DFT results

Calculations on Ca$_2$AcSnN (space group P4/mmm, #123) with r2SCAN+rVV10 yield an ε$_2$^inter(0.5 eV) of 12, an ε$_2$^inter(0.75 eV) of 9.8, an ε$_2$^inter(1 eV) of 8.0, an ε$_2$^inter(1.25 eV) of 7.5, an ε$_2$^inter(1.5 eV) of 7.5 and an ε$_2$^inter(2 eV) of 8.0.

With r2SCAN+rVV10, we obtain for Sc$_2$Po$_3$ (space group C2/m, #12) an ε$_2$^inter(0.5 eV) of 0.01, an ε$_2$^inter(0.75 eV) of 0.12, an ε$_2$^inter(1 eV) of 2.7, an ε$_2$^inter(1.25 eV) of 5.9, an ε$_2$^inter(1.5 eV) of 9.9 and an ε$_2$^inter(2 eV) of 17.

Calculations on Nb$_2$AlB$_6$ (space group P6/mmm, #191) with r²SCAN yield an ε$_2$^inter(0.5 eV) of 25, an ε$_2$^inter(0.75 eV) of 19, an ε$_2$^inter(1 eV) of 24, an ε$_2$^inter(1.25 eV) of 23, an ε$_2$^inter(1.5 eV) of 25 and an ε$_2$^inter(2 eV) of 23.

With r²SCAN, we obtain for Sr$_3$Mg$_2$Zn (space group P4/mmm, #123) an ε$_2$^inter(3 eV) of 4.8 and an ε$_2$^inter(5 eV) of 2.1.

With r²SCAN, we obtain for Sr$_3$Au$_3$Zn$_8$ (space group C2/m, #12) an ε$_2$^inter(0.5 eV) of 95, an ε$_2$^inter(0.75 eV) of 63, an ε$_2$^inter(1 eV) of 44, an ε$_2$^inter(1.25 eV) of 32, an ε$_2$^inter(1.5 eV) of 27 and an ε$_2$^inter(2 eV) of 15.

Calculations on Sr$_2$Pt$_4$Zn$_3$Ge (space group P$\bar{4}$m2, #115) with r²SCAN yield an ε$_2$^inter(3 eV) of 9.3 and an ε$_2$^inter(5 eV) of 4.8.

With r²SCAN, we obtain for VNiCuZn (space group P4mm, #99) an ε$_2$^inter(3 eV) of 17 and an ε$_2$^inter(5 eV) of 7.0.

With r²SCAN, we obtain for MnFeZnGa (space group I$\bar{4}$m2, #119) an ε$_2$^inter(0.5 eV) of 30, an ε$_2$^inter(0.75 eV) of 28, an ε$_2$^inter(1 eV) of 22, an ε$_2$^inter(1.25 eV) of 19, an ε$_2$^inter(1.5 eV) of 19 and an ε$_2$^inter(2 eV) of 16.

With r²SCAN, we obtain for HfPd$_9$Bi$_2$ (space group P4/mmm, #123) an ε$_2$^inter(3 eV) of 15 and an ε$_2$^inter(5 eV) of 7.5.

Calculations on Pd$_4$Cu$_3$As (space group I4/mmm, #139) with r²SCAN yield an ε$_2$^inter(0.5 eV) of 46, an ε$_2$^inter(0.75 eV) of 36, an ε$_2$^inter(1 eV) of 40, an ε$_2$^inter(1.25 eV) of 29, an ε$_2$^inter(1.5 eV) of 25 and an ε$_2$^inter(2 eV) of 21.

With r²SCAN, we obtain for TiCoNiGa (space group F$\bar{4}$3m, #216) an ε$_2$^inter(0.5 eV) of 11, an ε$_2$^inter(0.75 eV) of 9.3, an ε$_2$^inter(1 eV) of 14, an ε$_2$^inter(1.25 eV) of 16, an ε$_2$^inter(1.5 eV) of 17 and an ε$_2$^inter(2 eV) of 32.

With r²SCAN, we obtain for monoclinic HfZrNiSi2 (space group C2/m, #12) an ε$_2$^inter(0.5 eV) of 46, an ε$_2$^inter(0.75 eV) of 32, an ε$_2$^inter(1 eV) of 28, an ε$_2$^inter(1.25 eV) of 23, an ε$_2$^inter(1.5 eV) of 23 and an ε$_2$^inter(2 eV) of 21.

Calculations on SrPd (space group Cmcm) with r²SCAN yield an ε$_2$^inter(0.5 eV) of 35, an ε$_2$^inter(0.75 eV) of 30, an ε$_2$^inter(1 eV) of 29, an ε$_2$^inter(1.25 eV) of 25, an ε$_2$^inter(1.5 eV) of 16 and an ε$_2$^inter(2 eV) of 10.

With r²SCAN, we obtain for BaPt$_2$In$_9$ (space group P6/mmm, #191) an ε$_2$^inter(0.5 eV) of 64, an ε$_2$^inter(0.75 eV) of 70, an ε$_2$^inter(1 eV) of 53, an ε$_2$^inter(1.25 eV) of 46, an ε$_2$^inter(1.5 eV) of 52 and an ε$_2$^inter(2 eV) of 25.

Calculations on Y2Zn3Al (space group Fmmm) with r²SCAN yield an ε$_2$^inter(0.5 eV) of 59, an ε$_2$^inter(0.75 eV) of 27, an ε$_2$^inter(1 eV) of 14, an ε$_2$^inter(1.25 eV) of 25, an ε$_2$^inter(1.5 eV) of 18 and an ε$_2$^inter(2 eV) of 11.

With r2SCAN+rVV10, we obtain for CaSn2Sb2 (space group R-3m) an ε$_2$^inter(3 eV) of 33 and an ε$_2$^inter(5 eV) of 3.0.